Simulation summary

[binary-encounter-Bethe (BEB) theory on Hartree-Fock orbitals with an ωB97M-V threshold] gaseous PbOCl, name: chlorooxolead (remark: not checked against measurements; too low, as an outer core shell is left out): k_ion (Maxwellian electrons, k_BT = 2 eV) = 1.8e-16 m³/s, k_ion (Maxwellian electrons, k_BT = 3 eV) = 1.7e-15 m³/s, k_ion (Maxwellian electrons, k_BT = 5 eV) = 1.1e-14 m³/s, k_ion (Maxwellian electrons, k_BT = 10 eV) = 5.9e-14 m³/s
[binary-encounter-Bethe (BEB) theory on Hartree-Fock orbitals with an ωB97M-V threshold] gaseous Ni(NH2), name: amidonickel (remark: not checked against measurements; Hartree-Fock's electronic state may differ from DFT's): k_ion (Maxwellian electrons, k_BT = 2 eV) = 5.4e-16 m³/s, k_ion (Maxwellian electrons, k_BT = 3 eV) = 2.8e-15 m³/s, k_ion (Maxwellian electrons, k_BT = 5 eV) = 1.3e-14 m³/s, k_ion (Maxwellian electrons, k_BT = 10 eV) = 4.9e-14 m³/s
[binary-encounter-Bethe (BEB) theory on Hartree-Fock orbitals with an ωB97M-V threshold] gaseous InH(NEtMe), name: (ethylmethylamido)hydridoindium (remark: not checked against measurements): k_ion (Maxwellian electrons, k_BT = 2 eV) = 7.6e-16 m³/s, k_ion (Maxwellian electrons, k_BT = 3 eV) = 4.5e-15 m³/s, k_ion (Maxwellian electrons, k_BT = 5 eV) = 2.4e-14 m³/s, k_ion (Maxwellian electrons, k_BT = 10 eV) = 1.1e-13 m³/s
[binary-encounter-Bethe (BEB) theory on Hartree-Fock orbitals with an ωB97M-V threshold] gaseous SeO2F, name: fluorodioxoselenium (remark: not checked against measurements; its ionization threshold is unsure): k_ion (Maxwellian electrons, k_BT = 2 eV) = 2.9e-17 m³/s, k_ion (Maxwellian electrons, k_BT = 3 eV) = 3.8e-16 m³/s, k_ion (Maxwellian electrons, k_BT = 5 eV) = 3.7e-15 m³/s, k_ion (Maxwellian electrons, k_BT = 10 eV) = 2.7e-14 m³/s
[binary-encounter-Bethe (BEB) theory on Hartree-Fock orbitals with an ωB97M-V threshold] gaseous BiI2, name: bismuth diiodide (remark: not checked against measurements): k_ion (Maxwellian electrons, k_BT = 2 eV) = 1.1e-15 m³/s, k_ion (Maxwellian electrons, k_BT = 3 eV) = 7.3e-15 m³/s, k_ion (Maxwellian electrons, k_BT = 5 eV) = 3.7e-14 m³/s, k_ion (Maxwellian electrons, k_BT = 10 eV) = 1.5e-13 m³/s
[binary-encounter-Bethe (BEB) theory on Hartree-Fock orbitals with an ωB97M-V threshold] gaseous GeCl3(OMe), name: trichloro(methoxy)germane (remark: not checked against measurements): k_ion (Maxwellian electrons, k_BT = 2 eV) = 1.7e-16 m³/s, k_ion (Maxwellian electrons, k_BT = 3 eV) = 1.9e-15 m³/s, k_ion (Maxwellian electrons, k_BT = 5 eV) = 1.6e-14 m³/s, k_ion (Maxwellian electrons, k_BT = 10 eV) = 9.5e-14 m³/s
[binary-encounter-Bethe (BEB) theory on Hartree-Fock orbitals with an ωB97M-V threshold] gaseous SiH2(nBu), name: butyldihydridosilicon (remark: not checked against measurements): k_ion (Maxwellian electrons, k_BT = 2 eV) = 5.4e-16 m³/s, k_ion (Maxwellian electrons, k_BT = 3 eV) = 3.5e-15 m³/s, k_ion (Maxwellian electrons, k_BT = 5 eV) = 2.1e-14 m³/s, k_ion (Maxwellian electrons, k_BT = 10 eV) = 1.1e-13 m³/s
[binary-encounter-Bethe (BEB) theory on Hartree-Fock orbitals with an ωB97M-V threshold] gaseous SiCl3(dmp), name: trichloro(3-dimethylaminopropyl)silane (remark: not checked against measurements): k_ion (Maxwellian electrons, k_BT = 2 eV) = 4.8e-16 m³/s, k_ion (Maxwellian electrons, k_BT = 3 eV) = 4.2e-15 m³/s, k_ion (Maxwellian electrons, k_BT = 5 eV) = 3e-14 m³/s, k_ion (Maxwellian electrons, k_BT = 10 eV) = 1.7e-13 m³/s
[binary-encounter-Bethe (BEB) theory on Hartree-Fock orbitals with an ωB97M-V threshold] gaseous SiI, name: iodosilylidyne radical (remark: not checked against measurements): k_ion (Maxwellian electrons, k_BT = 2 eV) = 1e-15 m³/s, k_ion (Maxwellian electrons, k_BT = 3 eV) = 5.5e-15 m³/s, k_ion (Maxwellian electrons, k_BT = 5 eV) = 2.5e-14 m³/s, k_ion (Maxwellian electrons, k_BT = 10 eV) = 9.7e-14 m³/s
[binary-encounter-Bethe (BEB) theory on Hartree-Fock orbitals with an ωB97M-V threshold] gaseous BrNO, name: nitrosyl bromide (remark: not checked against measurements): k_ion (Maxwellian electrons, k_BT = 2 eV) = 2e-16 m³/s, k_ion (Maxwellian electrons, k_BT = 3 eV) = 1.6e-15 m³/s, k_ion (Maxwellian electrons, k_BT = 5 eV) = 1e-14 m³/s, k_ion (Maxwellian electrons, k_BT = 10 eV) = 4.9e-14 m³/s
[binary-encounter-Bethe (BEB) theory on Hartree-Fock orbitals with an ωB97M-V threshold] gaseous GeH(NH2), name: amidohydridogermanium (remark: not checked against measurements): k_ion (Maxwellian electrons, k_BT = 2 eV) = 3.8e-16 m³/s, k_ion (Maxwellian electrons, k_BT = 3 eV) = 2.5e-15 m³/s, k_ion (Maxwellian electrons, k_BT = 5 eV) = 1.3e-14 m³/s, k_ion (Maxwellian electrons, k_BT = 10 eV) = 5.8e-14 m³/s
[binary-encounter-Bethe (BEB) theory on Hartree-Fock orbitals with an ωB97M-V threshold] gaseous AlMe(acac), name: (acetylacetonato)(methyl)aluminium (remark: not checked against measurements): k_ion (Maxwellian electrons, k_BT = 2 eV) = 1.7e-15 m³/s, k_ion (Maxwellian electrons, k_BT = 3 eV) = 7.5e-15 m³/s, k_ion (Maxwellian electrons, k_BT = 5 eV) = 3.3e-14 m³/s, k_ion (Maxwellian electrons, k_BT = 10 eV) = 1.4e-13 m³/s
[binary-encounter-Bethe (BEB) theory on Hartree-Fock orbitals with an ωB97M-V threshold] gaseous AsHI, name: hydridoiodoarsenic (remark: not checked against measurements): k_ion (Maxwellian electrons, k_BT = 2 eV) = 5.9e-16 m³/s, k_ion (Maxwellian electrons, k_BT = 3 eV) = 4e-15 m³/s, k_ion (Maxwellian electrons, k_BT = 5 eV) = 2.2e-14 m³/s, k_ion (Maxwellian electrons, k_BT = 10 eV) = 9.1e-14 m³/s
[binary-encounter-Bethe (BEB) theory on Hartree-Fock orbitals with an ωB97M-V threshold] gaseous Al(CF3)2, name: bis(trifluoromethyl)aluminium (remark: not checked against measurements): k_ion (Maxwellian electrons, k_BT = 2 eV) = 1.6e-16 m³/s, k_ion (Maxwellian electrons, k_BT = 3 eV) = 1.1e-15 m³/s, k_ion (Maxwellian electrons, k_BT = 5 eV) = 7.6e-15 m³/s, k_ion (Maxwellian electrons, k_BT = 10 eV) = 4.8e-14 m³/s
[binary-encounter-Bethe (BEB) theory on Hartree-Fock orbitals with an ωB97M-V threshold] gaseous AlMe2(NEt2), name: (diethylamido)dimethylaluminium (remark: not checked against measurements): k_ion (Maxwellian electrons, k_BT = 2 eV) = 6.2e-16 m³/s, k_ion (Maxwellian electrons, k_BT = 3 eV) = 4.5e-15 m³/s, k_ion (Maxwellian electrons, k_BT = 5 eV) = 2.8e-14 m³/s, k_ion (Maxwellian electrons, k_BT = 10 eV) = 1.5e-13 m³/s
[binary-encounter-Bethe (BEB) theory on Hartree-Fock orbitals with an ωB97M-V threshold] gaseous NH3, name: ammonia (remark: not checked against measurements): k_ion (Maxwellian electrons, k_BT = 2 eV) = 5.7e-17 m³/s, k_ion (Maxwellian electrons, k_BT = 3 eV) = 5e-16 m³/s, k_ion (Maxwellian electrons, k_BT = 5 eV) = 3.5e-15 m³/s, k_ion (Maxwellian electrons, k_BT = 10 eV) = 1.9e-14 m³/s